ordered Sn0.5Si0.5O2 (F-43m, No. 216) / PBE / Hill-averaged shear modulus GH 22.22 GPa / Young's modulus E in the Hill approximation 62.24 GPa / single-crystal elastic constant C11 118.8 GPa / single-crystal elastic constant C12 96.69 GPa / single-crystal elastic constant C44 35.41 GPa
ordered Cd0.625Hg0.375Te (Cm, No. 8) / PET-OMAD-S (machine-learned potential) / Hill-averaged shear modulus GH 11.65 GPa / Young's modulus E in the Hill approximation 31.82 GPa / VRH Poisson's ratio 0.366 / longitudinal wave speed cL in a polycrystal 2.893 km/s / vt (polycrystal) 1.329 km/s / θD from elastic constants 137.1 K
alpha-GeSe (Pnma, No. 62) / rVV10 / Hill-averaged shear modulus GH 15.03 GPa / Young's modulus E in the Hill approximation 38.42 GPa / VRH Poisson's ratio 0.278
GaAl2Sb3 (P3m1, No. 156) / PET-OMat-S (machine-learned potential) / Hill-averaged shear modulus GH 28.86 GPa / Young's modulus E in the Hill approximation 72.22 GPa / single-crystal elastic constant C11 91.92 GPa / single-crystal elastic constant C12 29.37 GPa / single-crystal elastic constant C13 23.85 GPa / single-crystal elastic constant C33 97.44 GPa